amorphous InGaZnO4 (cooled at 3 K/ps), O atom (bonded to 1 In, 1 Ga and 1 Zn; to 1 In, 1 Ga and 2 Zn without the defect; 1.93 Å from the defect) at interstitial H (charge -1; as a hydroxyl; nearest metals Ga at 2.4 Å, Ga at 2.5 Å, Zn at 2.5 Å, Ga at 2.6 Å and In at 2.7 Å) by r2SCAN (remark: not checked against measurements; a learned potential made the glass; metals trap two of the electrons, and in HSE06 such forms are almost never as stable as charge +1; includes a lasting rearrangement of the glass; without the cell's charged background, about 0.2 eV higher per unit of positive charge; with the core hole its sign may differ) => initial-state contribution to the O 1s binding energy shift from the average over O atoms in the defect-free film 0.14 eV, initial-state oxygen 1s core-electron binding energy minus that of the same atom without the defect -0.02 eV
amorphous phase of In-Ga-Zn-O with 5:1:3 cation stoichiometry, O atom (bonded to 3 In and 1 Zn; 3.17 Å from the defect) at an O vacancy holding two H (charge +2; as one H on metal and a hydroxyl; the missing O was bonded to 3 In and 1 Zn; nearest metals In at 2.0 Å, In at 2.5 Å, In at 2.6 Å, Zn at 2.6 Å and In at 3.6 Å) by r2SCAN (remark: not checked against measurements; a learned potential made the glass; without the cell's charged background, about 0.2 eV higher per unit of positive charge; with the core hole its sign may differ) => initial-state contribution to the O 1s binding energy shift from the average over O atoms in the defect-free film 0.13 eV, initial-state oxygen 1s core-electron binding energy minus that of the same atom without the defect 0.25 eV
amorphous phase of In-Ga-Zn-O with 2:1:3 cation stoichiometry, O atom (bonded to 1 In, 1 Ga and 1 Zn; 2.91 Å from the defect) at an O vacancy (charge 0; the missing O was bonded to 2 In, 1 Ga and 1 Zn; nearest metals In at 1.9 Å, In at 2.2 Å, Ga at 2.4 Å, Zn at 3.0 Å and Zn at 3.4 Å) by r2SCAN (remark: not checked against measurements; a learned potential made the glass; includes a lasting rearrangement of the glass; with the core hole its sign may differ) => initial-state contribution to the O 1s binding energy shift from the average over O atoms in the defect-free film 0.18 eV, initial-state oxygen 1s core-electron binding energy minus that of the same atom without the defect 0.02 eV
amorphous Ga-Zn-O with Ga:Zn = 5:1, O atom (bonded to 1 Ga and 2 Zn; 3.29 Å from the defect) at an O vacancy holding one H (charge +1; as H on metal; the missing O was bonded to 2 Ga and 1 Zn; nearest metals Ga at 1.9 Å, Ga at 2.0 Å, Ga at 3.2 Å, Ga at 3.3 Å and Zn at 3.5 Å) by r2SCAN (remark: not checked against measurements; a learned potential made the glass; without the cell's charged background, about 0.2 eV higher per unit of positive charge; with the core hole its sign may differ) => initial-state contribution to the O 1s binding energy shift from the average over O atoms in the defect-free film -0.53 eV, initial-state oxygen 1s core-electron binding energy minus that of the same atom without the defect -0.02 eV